Calculated properties

HSE gives beryllium incorporated on the gallium sublattice next to a vacant nitrogen site in GaN (charge +1, spin 1/2, about C3v symmetry, nucleus: Ga with 3 N at 1.90 to 1.91 Å, with the most spin, mean of 3 alike) (remark: this charge is never the stable one; the isotropic part lacks core polarization) an A_iso(⁶⁹Ga) of 158 MHz and an anisotropic part (A∥ − a_iso)/2 of the ⁶⁹Ga hyperfine interaction of 35.1 MHz.